Computed values

DFT-r2SCAN predicts that Rb2W2O3(O2)4·3H2O (space group P-1) has an electrons per atom (filled shells, Rb 4p) of 6.0, a band centre from the valence band top (filled shells, Rb 4p) of -9.14 eV, an electrons per atom (filled shells, W 5d) of 3.0, a band centre from the valence band top (filled shells, W 5d) of -4.67 eV, an electrons per atom (filled shells, O 2p) of 4.6 and a band centre from the valence band top (filled shells, O 2p) of -3.83 eV. DFT-r2SCAN predicts that Mg5Hf intermetallic (space group P4/mmm) has an absorption of a small sphere in water (400 to 700 nm) of 8.8 μm²/μm³ and an absorption of a small sphere in water (700 to 1350 nm) of 2.5 μm²/μm³.